Simulation summary

formula	system	functional	remark	mean length of the bonds involved in the stretch [Å]
Q³ α-cristobalite SiO2(101) surface (4.9 SiOH nm⁻²)	band of the O-H stretch of hydrogen-bonded OH bonded to Si (one mode per cell) at the reacting site before the step O-MoCl4* + N2H4 → O-MoCl3(NHNH2)* + HCl (earlier: MoCl5 binds at O-H and loses Cl as HCl), supercell cross-section 1.6 nm²	GGA-PBEsol	-	0.985
Ru(0001), with a quarter layer of O in hcp hollows (2×2)	band of the C-H stretch of CH bonded to two C and Pt (the lower in wavenumber of 2 such; one mode per cell) at the reacting site after the step Pt(MeCp)Me3 → Pt(MeCp)Me2* + Me*, supercell cross-section 1.0 nm²	rev-vdW-DF2	the product may have lower forms	1.103